Simulation summary

formula; system; functional; nearest-neighbor distance averaged over all atoms [angstrom]; film thickness (nucleus to nucleus) [angstrom]; min. internuclear distance [angstrom]
tiemannite (HgSe); (110) surface plane, d_slab = 6.6 Å; DFT (PBE); 2.653; 4.747; 2.634